Computed values

Crystal; System; Theory; Result
solid Ti(C9H27Si4)(NMe2)3 (C9H27Si4 has SMILES C[Si](C)(C)[Si-]([Si](C)(C)C)[Si](C)(C)C); hypothetical molecular crystal isostructural with its hafnium counterpart, space group R3c, 2 formula units per primitive cell; rev-vdW-DF2; "average Ti–N bond length 1.898 Å; average Ti–Si bond length 2.637 Å; closest intermolecular H···H contact 2.14 Å; nearest C–H distance between neighboring molecules 3.02 Å; closest intermolecular C···C contact 3.70 Å"
solid Ti(C11H21Si2)2(NH2) (C11H21Si2 has SMILES C[Si](C)(C)c1cc[c-]([Si](C)(C)C)c1); molecular crystal in the P21/c structure, primitive cell of 4 formula units; rev-vdW-DF2; "average Ti–N bond length 1.949 Å; average Ti–C bond length 2.381 Å; nearest C–H distance between neighboring molecules 2.62 Å; closest intermolecular H···H contact 2.16 Å; closest intermolecular C···C contact 3.42 Å"